First-principles data

Within GGA-PBE, a sheet of GeSb2STe3 (+1.5% uniaxial strain in its plane, at right angles to a shortest lattice vector) (remark: doubtful: the k-points may have missed a band edge, or a crossing of bands) is found to have a harmonic average of the effective mass of holes over crystal directions of 0.244 mₑ. Within SCAN, Bi2InGaO6 (space group P-6m2) (at 1.5 GPa) is found to have a harmonic average of the effective mass of holes over crystal directions of 1.314 mₑ. Within r²SCAN, K$_2$NaCl$_3$ (space group I4/mmm, no. 139) (biaxial ε$_∥$ = -3%, (001) plane) is found to have a harmonic average of the effective mass of holes over crystal directions of 1.824 mₑ. AuNaTe$_4$ (space group P2/c, no. 13) (at 2 GPa) was studied in GGA-PBE (remark: doubtful: the gap is so narrow that the bands may be inverted), where its harmonic average of the effective mass of holes over crystal directions equals 0.306 mₑ. HfSi$_2$O$_6$ (space group C222, no. 21) was studied in r²SCAN (remark: doubtful), where its harmonic average of the effective mass of holes over crystal directions equals 2.273 mₑ. ordered Hf$_{0.75}$Zr$_{0.25}$O$_2$ (space group Pmm2, no. 25) (biaxial ε$_∥$ = +0.75%, (100) plane) was studied in WC, where its harmonic average of the effective mass of holes over crystal directions equals 1.171 mₑ. Within GGA-PBE, a free-standing 2D crystal of Sb$_2$Se$_2$Te (uniaxial ΔL/L$_0$ = +0.75% along the in-plane direction orthogonal to a shortest lattice vector) is found to have a harmonic average of the effective mass of holes over crystal directions of 0.638 mₑ, an E(ε) − E(0) of 0.275 meV/atom and a uniaxial stress (tension positive) of 0.424 N/m. ordered Ba$_{0.5}$Ca$_{0.5}$Mg$_2$P$_2$ (space group P2/m, no. 10) was studied in GGA-PBEsol, where its harmonic average of the effective mass of holes over crystal directions equals 0.343 mₑ. Li8HfO6 (space group R-3) was studied in r²SCAN, where its harmonic average of the effective mass of holes over crystal directions equals 1.298 mₑ. Within GGA-PBEsol, calcite CaCO3 (space group R-3c) (+1.6% biaxial strain in the (0001) plane, other dimensions held) is found to have a harmonic average of the effective mass of holes over crystal directions of 2.576 mₑ, an E(ε) − E(0) of 3.516 meV/atom and a half-trace of the in-plane stress tensor (compression negative) of 3.274 GPa. Within GGA-PBEsol, Pb4Zr2Sb2O13 (space group Imm2) (at 3 GPa) (remark: doubtful) is found to have a harmonic average of the effective mass of holes over crystal directions of 0.859 mₑ. A free-standing 2D crystal of TiSn$_2$S$_6$ (under an in-plane biaxial strain of +0.75%) was studied in GGA-PBE, where its harmonic average of the effective mass of holes over crystal directions equals 0.339 mₑ, its E(ε) − E(0) equals 1.008 meV/atom and its avg. in-plane σ$_{2D}$ (tension > 0) equals 0.620 N/m. Within GGA-PBE, ordered In$_{0.5}$Al$_{0.5}$P (space group P3m1, no. 156) is found to have a harmonic average of the effective mass of holes over crystal directions of 0.273 mₑ. SrMg$_2$Bi$_2$ (space group P$\bar{3}$m1, no. 164) was studied in GGA-PBEsol, where its harmonic average of the effective mass of holes over crystal directions equals 0.074 mₑ. Within GGA-PBEsol, ordered Ge$_{0.5}$Si$_{0.5}$O$_2$ (space group P2$_1$, no. 4) (at 6 GPa) is found to have a harmonic average of the effective mass of holes over crystal directions of 1.843 mₑ. Within r²SCAN, GeSi$_5$ (space group Imm2, no. 44) (shear strain of +1.2% between the [100] and [001] directions) is found to have a harmonic average of the effective mass of holes over crystal directions of 0.210 mₑ, an E(ε) − E(0) of 0.742 meV/atom and a shear stress τ of 0.967 GPa. NaAgIn$_2$S$_4$ (space group C2/m, no. 12) was studied in DFT-LDA, where its harmonic average of the effective mass of holes over crystal directions equals 0.839 mₑ. Ta$_3$VO$_{10}$ (space group Pm, no. 6) (at 10 GPa) was studied in r²SCAN (remark: doubtful), where its harmonic average of the effective mass of holes over crystal directions equals 2.473 mₑ. Ga$_2$AlP$_2$Sb (space group I$\bar{4}$m2, no. 119) was studied in SCAN, where its harmonic average of the effective mass of holes over crystal directions equals 0.170 mₑ. portlandite CaH$_2$O$_2$ was studied in revTPSS, where its harmonic average of the effective mass of holes over crystal directions equals 1.245 mₑ. Within BLYP+D3, cesium copper trichloride (CsCuCl$_3$) (space group C222$_1$, no. 20) (remark: doubtful: the gap is so narrow that the bands may be inverted) is found to have a harmonic average of the effective mass of holes over crystal directions of 1.968 mₑ. NaInTe$_2$ (space group I4/mcm, no. 140) (at 0.5 GPa) was studied in GLLB-SC, where its harmonic average of the effective mass of holes over crystal directions equals 0.539 mₑ. Within vdW-DF-C09, Pb$_3$ZrTi$_2$O$_9$ (space group Pmm2, no. 25) (biaxial ε$_∥$ = +3%, (010) plane) is found to have a harmonic average of the effective mass of holes over crystal directions of 0.492 mₑ, an E(ε) − E(0) of 13.84 meV/atom and a half-trace of the in-plane stress tensor (compression negative) of 5.165 GPa. Within GGA-PBE, Y$_9$Sc$_2$InN$_{12}$ (space group C2/m, no. 12) (+3% strain applied along the [001] axis) is found to have a harmonic average of the effective mass of holes over crystal directions of 0.439 mₑ, an E(ε) − E(0) of 11.36 meV/atom and a σ$_{uniaxial}$ (tensile > 0) of 8.740 GPa. Within GGA-PBEsol, ScTaO4 (space group I-4m2) (+3% uniaxial strain along [100]) is found to have a harmonic average of the effective mass of holes over crystal directions of 1.793 mₑ, an E(ε) − E(0) of 11.01 meV/atom and a σ$_{uniaxial}$ (tensile > 0) of 9.062 GPa. HfSiC$_2$ (space group P3m1, no. 156) was studied in r²SCAN, where its harmonic average of the effective mass of holes over crystal directions equals 0.607 mₑ. Within PBE+SOC, a free-standing 2D crystal of Sc$_2$Se$_2$Te (under an in-plane biaxial strain of +2.4%) is found to have a harmonic average of the effective mass of holes over crystal directions of 0.173 mₑ, an E(ε) − E(0) of 9.209 meV/atom and an avg. in-plane σ$_{2D}$ (tension > 0) of 2.127 N/m. Within PBE+D3, GeSi$_2$O$_6$ (space group C2, no. 5) (biaxial ε$_∥$ = -4.5%, (001) plane) (remark: doubtful) is found to have a harmonic average of the effective mass of holes over crystal directions of 2.463 mₑ. Zn2SSe (space group P3m1) (+0.75% biaxial strain in the (0001) plane) was studied in GGA-PBEsol, where its harmonic average of the effective mass of holes over crystal directions equals 0.319 mₑ, its E(ε) − E(0) equals 0.777 meV/atom and its half-trace of the in-plane stress tensor (compression negative) equals 1.050 GPa. InB2AlN4 (space group P3m1) was studied in optB88-vdW, where its harmonic average of the effective mass of holes over crystal directions equals 0.622 mₑ. Within GGA-PBEsol, spinel nickel germanate (biaxial ε$_∥$ = -0.8%, (001) plane) is found to have a harmonic average of the effective mass of holes over crystal directions of 1.643 mₑ, a largest on-site spin moment of 1.537 μ_B, an E(ε) − E(0) of 1.318 meV/atom and a half-trace of the in-plane stress tensor (compression negative) of -2.453 GPa. Experimentally, unstrained Ni2GeO4 (cubic, Fd-3m) has an ordered moment of 2.2 μB (for Ni, 4.2 K). Within GGA-PBE, PtP$_2$SnSe$_6$ (space group C2, no. 5) (-1% strain applied along the [001] axis) is found to have a harmonic average of the effective mass of holes over crystal directions of 2.546 mₑ.